At the DFT-PBEsol level, a neutral Ge vacancy in CdIn2GeN4 (space group I-42m) (32-atom cell, from the pure elements) shows a defect formation energy of 9.39 eV.
According to DFT (r2SCAN), the (101) surface plane of Ag1 Co1 Zr4 (space group P4/mcc) (thickness t = 8.3 Å) has a nearest-neighbor distance averaged over all atoms of 2.602 Å, a film thickness t from the outermost nuclear positions of 6.926 Å and a min. internuclear distance of 2.431 Å.
At the PBEsol+U level, huntite-type LaFe3B4O12 (remark: not the ground state) shows a maximum local spin moment of 4.329 μB.
At the PET-OMAD-S (machine-learned potential) level, Pd_Hf^× in Cu1 Hf1 Pd1 (space group P4/nmm) (24-atom simulation cell, with respect to the elemental phases) shows a defect formation energy of 1.39 eV.
According to DFT-PBEsol, the (10-10) surface plane of S1 Sb2 Y3 (space group P-3m1) (thickness t = 3.6 Å) has a DOS within ~0.2 eV of EF of 1.075 states/eV per atom.
At the PET-MAD-S 1.6+D3(BJ) (machine-learned potential) level, Ga3 In3 S2 Te4 (space group Cm) shows a lowest zone-center optical phonon frequency (negative if imaginary) of 36.83 1/cm.
At the HSE06+D3(BJ) level, Hf1 S9 Se1 Sn4 (space group Cm) shows a calculated lowest direct bandgap of 1.754 eV.
At the DFT-PBEsol level, Cr_Mo in Mo1 Pd1 Ti2 (space group P4/mmm) (substituted fraction x = 1/8) shows a substitutional energy of 0.37 eV.
At the DFT (r2SCAN) level, PtGeTe (space group P213) shows an a-axis lattice constant of 6.296 Å.
According to hybrid DFT (HSE06), the (10-10) surface plane of Ir1 Sc1 Sn1 (space group P-62m) (thickness t = 19.5 Å) has an E_vac − EF of 4.17 eV.
According to hybrid DFT (HSE06), Y_Sc in Cu5 Sc1 Sn2 (space group P4/mmm) (substituted fraction x = 1/4) has a substitutional energy of 0.04 eV.
According to r2SCAN+rVV10, Ge1 Ni6 Si1 (space group Fm-3m) has a DOS within ~0.4 eV of EF of 0.625 states/eV per atom.
At the optB86b-vdW level, Cr5 Mg1 S8 (space group I-4m2) shows a DOS within ~0.4 eV of EF of 0.330 states/eV per atom, a spin polarization near the Fermi level of 89.64 % and a maximum local spin moment of 3.387 μB.
According to hybrid DFT (HSE06), the (11-20) surface plane of Cu2 Pd1 Sn2 (space group P-6m2) (thickness t = 4.4 Å) has a DOS within ~0.2 eV of EF of 0.308 states/eV per atom.
At the PET-MAD-S 1.6 (machine-learned potential) level, Ag1 Au1 Y6 Zn4 (space group I4/mmm) shows an enthalpy of formation of -0.48 eV/atom.
At the DFT (r2SCAN) level, CoNiB2 (space group Pmc21) shows a DOS within ~0.4 eV of EF of 0.476 states/eV per atom, a polycrystalline shear modulus in the Voigt-Reuss-Hill approximation of 137.7 GPa, a VRH Young's modulus of 358.2 GPa, a mixing energy relative to CoB and NiB in the Pnma structure of 14.27 meV atom⁻¹, a polycrystalline Poisson's ratio ν (Hill average) of 0.300 and a vL (polycrystal) of 8.044 km/s.